DFT results

At the r2SCAN level, In2Al5N4 (space group R3m) shows a calculated VBM–CBM gap of 0.0 eV.
According to GW (G0W0 from r2SCAN), B4O3N2 (space group Cmcm) (start: r²SCAN) has a calculated VBM–CBM gap of 7.8 eV.
According to r2SCAN, Sc6IrO12 (space group R-3) has a calculated VBM–CBM gap of 0.9 eV.
At the HSE06 level, CsCl-type CsBr (space group Pm-3m) shows a calculated VBM–CBM gap of 5.8 eV. In experiments on CsBr (Pm-3m), the band gap is 7.3 eV.
According to HSE06, PbCu4Au3O12 (space group Im-3) has a calculated VBM–CBM gap of 0.2 eV.
At the r2SCAN level, Ba4MnIr4Cu (space group P2/m) shows a calculated VBM–CBM gap of 0.0 eV.
At the PBEsol level, Sr3TeO6 (space group Pa-3) shows a calculated VBM–CBM gap of 3.2 eV.
At the HSE06 level, Cr2W3O12 (space group Pbcn) shows a calculated VBM–CBM gap of 4.6 eV.
According to r2SCAN+rVV10, MnTa3S6 (space group P63/mcm) has a calculated VBM–CBM gap of 0.0 eV. In experiments on MnTa3S6 (P6322), the band gap is 0 eV (metallic, no gap).
At the HSE06 level, GdY2Sc2ZrO12 (space group P1) shows a calculated VBM–CBM gap of 5.3 eV.
According to HSE06, LiSrCaMg2ScN4 (space group P21/m) has a calculated VBM–CBM gap of 3.2 eV.
According to r2SCAN, CuBe2GaSe4 (space group I-4) has a calculated VBM–CBM gap of 1.7 eV.
According to HSE06, MgBr4Cl5 (space group P1) has a calculated VBM–CBM gap of 2.5 eV.
According to r2SCAN+U, CuTa16Mo7O48 (space group P1) has a calculated VBM–CBM gap of 0.5 eV.
At the HSE06 level, TiSnO4 (space group Cmmm) shows a calculated VBM–CBM gap of 3.4 eV.
According to r2SCAN+rVV10, InSb4Te7 (space group P-3m1) has a calculated VBM–CBM gap of 0.0 eV.
According to r2SCAN, Ca2BiI (space group C2/c) has a calculated VBM–CBM gap of 1.4 eV.
At the HSE06 level, ScGaS3 (space group Pnma) shows a calculated VBM–CBM gap of 3.0 eV.
According to PBEsol, LuTi2N2 (space group Immm) has a calculated VBM–CBM gap of 0.0 eV.
At the HSE06 level, Ti2CBi (space group R-3m) shows a calculated VBM–CBM gap of 0.0 eV.
At the HSE06 level, LiZn8GaSe2S8 (space group P2/m) shows a calculated VBM–CBM gap of 2.6 eV.
At the r2SCANh level, CuMg24Cd7O31F (space group Cm) shows a calculated VBM–CBM gap of 2.0 eV.
According to HSE06, Sn7Ge24TcTe32 (space group R3m) has a calculated VBM–CBM gap of 0.5 eV.
According to r2SCAN, LiNi2O4 spinel has a calculated VBM–CBM gap of 0.0 eV.
According to evGW0, Ba3V6O17(O2) (space group P1) has a calculated VBM–CBM gap of 4.7 eV.
According to r2SCAN, Hf3Nb3Mo3C8 (space group P31m) has a calculated VBM–CBM gap of 0.0 eV.
According to r2SCAN, Rh3Ga2Sn (space group P4/mmm) has a calculated VBM–CBM gap of 0.0 eV.
According to r2SCAN+rVV10, Ba3SrAg8Si4S16 (space group P-42m) has a calculated VBM–CBM gap of 1.3 eV.
According to HSE06, Ca4HfN4 (space group Cmcm) has a calculated VBM–CBM gap of 2.5 eV.
At the r2SCAN+D4 level, Bi2OTeS (space group P4/nmm) shows a calculated VBM–CBM gap of 0.3 eV.
According to r2SCANh, NaMo2O5 (space group C2/m) has a calculated VBM–CBM gap of 0.0 eV.
At the HSE06 level, Cu2HgSnTe2Se2 (space group C2) shows a calculated VBM–CBM gap of 0.4 eV.